Crystal  Space group  Functional  Remark  Mixing enthalpy with respect to P-1 Zr2SSe3 and P-1 Ge2SSe3 [meV per atom]
Zr3GeS2Se6  P1, No. 1  r2SCAN+D3(BJ)  doubtful: it includes the strain energy of another functional's geometry  63.02